{"compound": "the reaction Mo(PhEt)2* + O* → Mo(cyclo[C(CHCH3)CHCHCHCHCH])(PhEt)* + OH* on Mo(321)", "system": "PhEt: ethylbenzene", "method": "harmonic transition-state theory on optB88-vdW//rev-vdW-DF2", "remark": "the same calculation in rev-vdW-DF2 missed its lab check on barriers; the barrier may be too low, as DFT didn't follow the whole path", "log10 of the forward rate constant in s⁻¹ (200 °C, per site at unit coverages)": -0.9, "log10 of the forward rate constant in s⁻¹ (300 °C, per site at unit coverages)": 1.4, "log10 of the forward rate constant in s⁻¹ (400 °C, per site at unit coverages)": 3.1}
{"compound": "Me-amd* + SiH* formation from SiHN(C(CH3)(NCH3))(CH3)* on a (10-11)-oriented Ru surface", "system": "Me-amd: N,N'-dimethylacetamidinate", "method": "harmonic transition-state theory on rev-vdW-DF2", "remark": "this method missed its lab check on barriers", "log10 of the forward rate constant in s⁻¹ (200 °C)": 9.2, "log10 of the forward rate constant in s⁻¹ (300 °C)": 9.9, "log10 of the forward rate constant in s⁻¹ (400 °C)": 10.3, "log10 of the backward rate constant in s⁻¹ (300 °C, per site at unit coverages)": 4.5}